DFT results

* Ga2HgO4 [#227], compare: mixture: PBEsol against the same mixture relaxed again energy in PBEsol above the mixture of its competing phases 24 meV per atom
* C14H3F4 [P-6], compare: mixture: PBEsol against the same mixture relaxed again energy in PBEsol above the mixture of its competing phases 55 meV per atom
* Sc3SiB5 [#155], compare: mixture: PBEsol against the same mixture relaxed again energy in PBEsol above the mixture of its competing phases 31 meV per atom